{"formula": "AlN", "sg": "P6_3mc", "case": "cleavage along the (10-11) plane, wurtzite, cleavage between layers 0.39 Å apart, Al/Al terminations", "xc": "DFT-r2SCAN", "remark": "may depend on the slab's thickness", "unrelaxed W_sep at large separation [J/m^2]": 8.687}